Calculated properties

- Cs4Ni2Te5S (P1), gap: HSE06, wavelength: 589, thickness: 500: r2SCAN with spin-orbit coupling, by independent particles and with the shift to HSE06's gap (remark: rough) α_SOC(589 nm) 8.65 per μm